r2SCAN+rVV10 gives the etch step (*O)2(*S)SiF + HF(g) + H2O(g) → (*O)2SiF2 + *SH + H2O(g) (HF breaking the Si-S back bond, with H2O as the proton's relay; S in place of one of the site's O neighbours) on OH-terminated SiO2(101) (α-cristobalite, single silanols, 4.9 OH nm⁻²) (in-plane cell area of 1.63 nm²) a final-state length of the newly formed Si–F bond of 1.57 Å and a final-state length of the newly formed S–H bond of 1.34 Å.
r2SCAN+rVV10 predicts that the etch step (*Si)2(*SiF)SiF + HF(g) → (*Si)2SiF2 + *SiHF (HF breaking the Si-Si dimer bond) on F-terminated Si(100)-(2×1), one F per dimer atom (cell area 1.18 nm²) has a product-state length of the new Si-F bond of 1.59 Å and a product-state length of the new Si-H bond of 1.48 Å.